Simulation summary

| compound | space group | case | functional | remark | result |
|---|---|---|---|---|---|
| Hf4AgIn3 | I4/mmm | +2% biaxial strain in the (100) plane | PET-OMat-S (machine-learned potential) | - | E_strain 5.244 meV atom⁻¹; mean biaxial stress (tension positive) 1.923 GPa |
| Pd2Al3 | P63/mmc | - | rMS-RPBEl | - | D(E) averaged from about 0.2 eV below to about 0.2 eV above E_F 0.408 states/eV per atom |
| PS3F | Pc | - | HLE17 | - | direction-averaged hole mass m_h (harmonic mean) 1.827 m_e |
| InGaSSe | - | sheet | HSE06@PBE | - | calculated energy band gap 2.49 eV |
| SrSn2 intermetallic | C2/m | - | DFT (PBEsol) | - | formation energy per atom -0.55 eV per atom |
| C4H4AlI3N2 | P-1 | - | HSEsol+SOC | - | calculated min. direct gap 3.010 eV |
| lanthanum tantalum niobium oxide (La2TaNbO8) | C2 | -1.6% biaxial strain in the (100) plane | evGW0@r2SCAN | - | calculated energy band gap 5.85 eV |
| potassium ruthenium oxide (KRuO3) | R-3 | +1.5% biaxial strain in the (0001) plane | r2SCAN meta-GGA | doubtful | E_strain 5.840 meV atom⁻¹ |